Calculated properties

triclinic Zr₇N₈ (No. 2), Cl in an interstitial position (Clᵢ)
functional: DFT-r2SCAN
binding energy of one added Cl atom: -2.75 eV
volume that one added Cl atom takes up: 13.7 Å³
change of the cell's net moment with one Cl atom added: 0.00 μB

wolframite-type ScNbO₄, Cl in an interstitial position (Clᵢ)
functional: DFT-r2SCAN
remark: with the framework broken
binding energy of one added Cl atom: -4.02 eV

orthorhombic ScFeB₄ (No. 55), Cl in an interstitial position (Clᵢ)
functional: DFT-r2SCAN
binding energy of one added Cl atom: -7.47 eV
volume that one added Cl atom takes up: 22.2 Å³
change of the cell's net moment with one Cl atom added: 2.15 μB

rhombohedral ordered Mg₀.₅Cd₀.₅O (No. 166), Cl in an interstitial position (Clᵢ)
functional: DFT-r2SCAN
remark: with one O atom pushed out of its site, with the framework broken
binding energy of one added Cl atom: -5.10 eV

hexagonal ordered Sc₁.₅In₀.₅N (No. 194), Cl in an interstitial position (Clᵢ)
functional: DFT-r2SCAN
remark: with the framework broken
binding energy of one added Cl atom: -0.95 eV

tetragonal Ta₄N₅ (No. 87), Cl in an interstitial position (Clᵢ)
functional: DFT-r2SCAN
binding energy of one added Cl atom: -4.76 eV
volume that one added Cl atom takes up: 9.1 Å³
change of the cell's net moment with one Cl atom added: 0.00 μB

trigonal TiNb₃Sn₂C₂ (No. 156), Cl in an interstitial position (Clᵢ)
functional: DFT-r2SCAN
remark: with the framework broken
binding energy of one added Cl atom: -3.50 eV

GaSi3C3N (Pm), interstitial Cl
functional: DFT-r2SCAN
remark: may include the filling of a band, with the framework broken
binding energy of one added Cl atom: -8.62 eV

rhombohedral Hf₄CN₃ (No. 166), Cl in an interstitial position (Clᵢ)
functional: DFT-r2SCAN
remark: with one N atom pushed out of its site, with the framework broken
binding energy of one added Cl atom: -6.18 eV

orthorhombic PbO₂ (No. 62), Cl in an interstitial position (Clᵢ)
functional: DFT-r2SCAN
binding energy of one added Cl atom: -1.20 eV
volume that one added Cl atom takes up: 24.4 Å³
change of the cell's net moment with one Cl atom added: 0.00 μB

monoclinic Co₆Al₁₉ (No. 12), Cl in an interstitial position (Clᵢ)
functional: DFT-r2SCAN
remark: with one Al atom pushed out of its site, with the framework broken
binding energy of one added Cl atom: -0.39 eV

tetragonal Ba₂SrB₁₈ (No. 123), Cl in an interstitial position (Clᵢ)
functional: DFT-r2SCAN
binding energy of one added Cl atom: -4.37 eV
volume that one added Cl atom takes up: 26.0 Å³
change of the cell's net moment with one Cl atom added: 0.00 μB